Computed values

Co6Ru (space group R-3), (10-11) surface plane, 12.4 Å slab / r2SCAN / mean distance to the closest neighbouring atom: 2.424 Å / film thickness t from the outermost nuclear positions: 11.63 Å / shortest interatomic distance: 2.318 Å
4H-I2Pb, two-dimensional structure, 2-layer slab / r²SCAN+D3(BJ) / mean distance to the closest neighbouring atom: 3.244 Å / thickness excluding van der Waals radii: 10.87 Å / average spacing between adjacent layers: 7.111 Å
Co4FeNi8 (space group C2/m), (1 0 0) surface plane, 7.8 Å slab / r2SCAN / mean distance to the closest neighbouring atom: 2.401 Å / film thickness t from the outermost nuclear positions: 7.189 Å / shortest interatomic distance: 2.347 Å
Ti4VIr3 (space group I4/mmm), (100) surface, 4.3 Å film / r2SCAN / mean distance to the closest neighbouring atom: 2.537 Å / film thickness t from the outermost nuclear positions: 2.499 Å / shortest interatomic distance: 2.501 Å
CdMg2S2Se (space group Cmc21), (0 1 0) surface plane, 7.1 Å slab / HSE06 / mean distance to the closest neighbouring atom: 2.417 Å / film thickness t from the outermost nuclear positions: 5.229 Å / shortest interatomic distance: 2.332 Å
Rh2TaZn (space group I4/mmm), (1 0 0) surface plane, 10.2 Å slab / r2SCAN / mean distance to the closest neighbouring atom: 2.638 Å / film thickness t from the outermost nuclear positions: 8.512 Å / shortest interatomic distance: 2.602 Å
CuMoO4-III (space group P-1), (1 0 0) surface plane, 9.3 Å slab / r2SCAN (remark: not the ground state) / mean distance to the closest neighbouring atom: 1.781 Å / film thickness t from the outermost nuclear positions: 9.920 Å / shortest interatomic distance: 1.706 Å
Hf2O (space group Pnnm), (0 1 0) surface plane, 8.5 Å slab / r2SCAN / mean distance to the closest neighbouring atom: 2.224 Å / film thickness t from the outermost nuclear positions: 7.174 Å / shortest interatomic distance: 2.173 Å
La2PbI2 (space group P-3m1), sheet, 3 layers / r²SCAN+D3(BJ) / mean distance to the closest neighbouring atom: 3.272 Å / thickness excluding van der Waals radii: 29.21 Å / average spacing between adjacent layers: 10.84 Å
FrK2NbO4 (space group I-42m), (1 0 0) surface plane, 16.2 Å slab / HSE06 / mean distance to the closest neighbouring atom: 2.197 Å / film thickness t from the outermost nuclear positions: 14.80 Å / shortest interatomic distance: 1.827 Å
Ta4Al2CN (space group P-3m1), (11-20) surface, 6.0 Å film / r2SCAN / mean distance to the closest neighbouring atom: 2.240 Å / film thickness t from the outermost nuclear positions: 4.578 Å / shortest interatomic distance: 2.011 Å
Ni3Cu (space group R-3m), (11-20) surface, 6.2 Å film / PBEsol / mean distance to the closest neighbouring atom: 2.377 Å / film thickness t from the outermost nuclear positions: 4.923 Å / shortest interatomic distance: 2.345 Å
AlNZr6 (space group R-3), (11-20) surface plane, 8.4 Å slab / r2SCAN / mean distance to the closest neighbouring atom: 2.308 Å / film thickness t from the outermost nuclear positions: 7.365 Å / shortest interatomic distance: 2.092 Å
CoFe4Mn2 (space group R3m), (11-20) surface plane, 6.1 Å slab / r2SCAN / mean distance to the closest neighbouring atom: 2.465 Å / film thickness t from the outermost nuclear positions: 5.634 Å / shortest interatomic distance: 2.302 Å
BiO2 (space group C2/c), (001) surface, 14.6 Å film / r2SCAN / mean distance to the closest neighbouring atom: 2.096 Å / film thickness t from the outermost nuclear positions: 14.14 Å / shortest interatomic distance: 2.056 Å
BaClN3 (space group P21/m), (0 1 0) surface plane, 8.9 Å slab / HSE06 / mean distance to the closest neighbouring atom: 1.858 Å / film thickness t from the outermost nuclear positions: 7.264 Å / shortest interatomic distance: 1.154 Å
TaW6 (space group I4/mmm), (001) surface, 11.1 Å film / r2SCAN / mean distance to the closest neighbouring atom: 2.701 Å / film thickness t from the outermost nuclear positions: 9.268 Å / shortest interatomic distance: 2.650 Å
Ca4Mg (space group I4/m), (1 1 0) surface plane, 20.3 Å slab / r2SCAN / mean distance to the closest neighbouring atom: 3.453 Å / film thickness t from the outermost nuclear positions: 18.72 Å / shortest interatomic distance: 3.421 Å
Ca2Mg5Y (space group I4/mmm), (1 0 0) surface plane, 8.0 Å slab / r2SCAN / mean distance to the closest neighbouring atom: 3.196 Å / film thickness t from the outermost nuclear positions: 5.741 Å / shortest interatomic distance: 3.044 Å
AlAu4 (space group Cmmm), (0 1 0) surface plane, 4.9 Å slab / r2SCAN / mean distance to the closest neighbouring atom: 2.609 Å / film thickness t from the outermost nuclear positions: 2.968 Å / shortest interatomic distance: 2.606 Å
Sc5Se4Si (space group I4/m), (1 0 0) surface plane, 12.8 Å slab / r2SCAN / mean distance to the closest neighbouring atom: 2.631 Å / film thickness t from the outermost nuclear positions: 12.43 Å / shortest interatomic distance: 2.549 Å
CaPPt (space group Pmc21), (1 1 0) surface plane, 7.7 Å slab / r2SCAN / mean distance to the closest neighbouring atom: 2.450 Å / film thickness t from the outermost nuclear positions: 6.359 Å / shortest interatomic distance: 2.219 Å
Mo4NbTa2Ti (space group R-3m), (11-20) surface plane, 11.3 Å slab / r2SCAN / mean distance to the closest neighbouring atom: 2.726 Å / film thickness t from the outermost nuclear positions: 9.023 Å / shortest interatomic distance: 2.680 Å
FeIrRhSc (space group F-43m), (1 1 0) surface plane, 6.5 Å slab / PBEsol / mean distance to the closest neighbouring atom: 2.580 Å / film thickness t from the outermost nuclear positions: 4.820 Å / shortest interatomic distance: 2.503 Å
Mo3Ta (space group Fm-3m), (1 1 0) surface plane, 8.9 Å slab / r2SCAN / mean distance to the closest neighbouring atom: 2.676 Å / film thickness t from the outermost nuclear positions: 6.686 Å / shortest interatomic distance: 2.640 Å
Y3NbRu4 (space group P4/mmm), (110) surface, 4.6 Å film / r2SCAN / mean distance to the closest neighbouring atom: 2.533 Å / film thickness t from the outermost nuclear positions: 3.409 Å / shortest interatomic distance: 2.423 Å
GeNi2SiTi2 (space group Pmc21), (0 1 0) surface plane, 14.0 Å slab / r2SCAN / mean distance to the closest neighbouring atom: 2.398 Å / film thickness t from the outermost nuclear positions: 12.74 Å / shortest interatomic distance: 2.253 Å
Ag4SiO4 (space group P42/n), (001) surface, 9.3 Å film / HSE06 / mean distance to the closest neighbouring atom: 1.857 Å / film thickness t from the outermost nuclear positions: 9.128 Å / shortest interatomic distance: 1.612 Å
LaNbO4 (space group I41/a), (1 0 1) surface plane, 9.7 Å slab / HSE06 / mean distance to the closest neighbouring atom: 1.934 Å / film thickness t from the outermost nuclear positions: 8.759 Å / shortest interatomic distance: 1.807 Å
Al4AuPdY2 (space group Amm2), (0 1 0) surface plane, 10.9 Å slab / r2SCAN / mean distance to the closest neighbouring atom: 2.677 Å / film thickness t from the outermost nuclear positions: 8.903 Å / shortest interatomic distance: 2.562 Å
AlTi5Zn2 (space group I4/mmm), (1 0 0) surface plane, 4.0 Å slab / r2SCAN / mean distance to the closest neighbouring atom: 2.631 Å / film thickness t from the outermost nuclear positions: 2.044 Å / shortest interatomic distance: 2.593 Å
AgRu5Sc6 (space group Immm), (0 0 1) surface plane, 13.5 Å slab / r2SCAN / mean distance to the closest neighbouring atom: 2.735 Å / film thickness t from the outermost nuclear positions: 11.48 Å / shortest interatomic distance: 2.686 Å